First-principles data

## Nb3Ag (100) surface in Pm-3n
r2SCAN+rVV10 results
surface energy per unit area: 2.53 J m-2

## ZrSe2 in Fd-3m
r2SCAN+rVV10, without spin-orbit coupling, over all directions results
CBM effective mass: 0.28 m_0

## Nb4Ru7ZnIn4 in P-43m, temperature: 300
Boltzmann equation in PET-MAD, on a structure that the potential relaxed and DFT didn't results
four-phonon scattering rate normalized to the total rate for heat-carrying phonons at 300 K (BTE with MLP force constants): 4.2 %
MFP below which phonons contribute 50% of κ_lat at 300 K (ML potential, BTE): 29.7 nm
phonon thermal conductivity along a at 300 K from the BTE with MLIP force constants: 5.91 W m⁻¹ K⁻¹
b-axis lattice thermal conductivity at 300 K (machine-learned interatomic potential, phonon BTE): 5.91 W m⁻¹ K⁻¹
c-axis phonon thermal conductivity κ_ph at T = 300 K (Boltzmann transport equation, MLFF): 5.91 W m⁻¹ K⁻¹

## CdIn2GeAs4 (121) surface in I-4
r2SCAN+rVV10 results
surface energy per unit area: 0.73 J m-2

## Rb2Mg3Te4 in C222
r2SCAN+rVV10 results
formation energy per atom: -1.16 eV per atom

## NaCa3Gd4Ti3Ta4NbO28 in P2/m, (111) surface
DFT-r2SCAN results
surface energy per unit area: 1.41 J m-2

## Sc3Au3Sb4 in I-43d
HSEsol results
formation energy per atom: -0.73 eV per atom

## SnTa2O6 in P2/c
MPB, on r2SCAN with the gap of HSE06 results
minimum center-to-center spacing of two waveguides at a wavelength of 532 nm: 673 nm

## In6IrO12 in R-3
DFT-HSE06 results
theoretical band gap: 1.88 eV

## LaCuSiO in P4/nmm
a learned potential, on a structure that the potential relaxed and DFT didn't results
MLIP-relaxed volume (no DFT relaxation): 17.37 A^3/atom
E_f (MLIP energy and geometry, not DFT-relaxed): -1.674 eV per atom
machine-learned force field energy above the hull of competing phases (MLFF-optimised geometry, not optimised by DFT): 192 meV atom⁻¹

## CuSi2BS6 in I-42d
r2SCAN+rVV10 results
magnetization M: 0.00 μB/atom

## sillimanite (Al2SiO5)
DFT-r2SCAN results
formation energy per atom: -3.21 eV per atom
expt.: formation enthalpy -2573.6 kJ/mol (sillimanite, 298.15 K)

## YAg3S3 in R-3
DFT-r2SCAN results
formation energy per atom: -0.92 eV per atom

## LiBaAlTe3 in Cmcm
DFT-r2SCAN results
K_0: 26 GPa

## Y4Mg3Ag10 in Cmce
DFT-r2SCAN results
K_0: 78 GPa

## Co3AlSi5 in Imm2
DFT-r2SCAN results
shear modulus μ: 60 GPa
Young's modulus of elasticity: 163 GPa

## LiCoPd2Be14 in P3m1, (0001) surface, no spin
DFT-r2SCAN results
surface energy per unit area: 2.06 J m-2

## Al2S3 in I41/amd
DD-RSH-CAM results
theoretical band gap: 3.07 eV
expt.: Al2S3 (P61): band gap 4.1 eV

## CdSiAs2 in P-42c
G0W0@r2SCAN (with r2SCAN's spin-orbit coupling added) results
theoretical smallest direct gap from G0W0 with spin-orbit coupling: 0.67 eV
theoretical minimum direct gap minus fundamental gap from G0W0 with spin-orbit coupling: 0.12 eV

## Ba2HgO4 (001) surface in I4/mmm
DFT-r2SCAN results
E_vac − E_F: 3.15 eV

## MnCoGe in Ima2
DFT-r2SCAN results
D_calc: 7.97 g/cc
energy relative to the most stable decomposition products: -9 meV atom⁻¹
crystal binding energy relative to isolated atoms: 4.19 eV per atom
total density of states (TDOS) at E_F: 0.29 per eV per atom

## KNa3Ta4Si8O28 in P1
DFT-HSE06 results
theoretical band gap: 5.99 eV

## In2MoN4 in Fd-3m
r2SCAN+rVV10 results
shear modulus μ: 90 GPa
Young's modulus of elasticity: 235 GPa

## Li8ZrW6N12 in P-31m
DFT-HSE06 results
theoretical band gap: 1.05 eV

## Cs2RbGaOS2 (100) surface in P21/c
DFT-r2SCAN results
surface energy per unit area: 0.31 J m-2

## Ni2Ga2Al (10-10) surface in P-3m1, spin-restricted
DFT-r2SCAN results
surface energy per unit area: 1.73 J m-2

## Be5PoTe4 in R3m
DFT-HSE06 results
theoretical E_g^dir: 3.41 eV

## Sc5PS4 in I4/m
DFT-PBEsol results
ρ(300 K) for 8 nm × 8 nm wire: 27.3 μΩ cm

## Bi8Zr3Ti5O28 (112) surface in P1
DFT-r2SCAN results
surface energy per unit area: 0.88 J m-2

## RbBaTiTaO6 in R3m
DFT-r2SCAN results
remark: without LO-TO splitting
highest-frequency Γ mode without LO–TO splitting: 831 1/cm

## Li5Ga2Al2 (01-13) surface in P-3m1
DFT-PBEsol results
surface energy per unit area: 0.91 J m-2

## Nb3Si2 in P4/mbm
DFT-r2SCAN results
formation energy per atom: -0.70 eV per atom